crystal	symmetry	theory	N(E) within ~0.4 eV of EF [states/eV per atom]
IrTi₃	No. 71	r2SCAN+SOC	0.950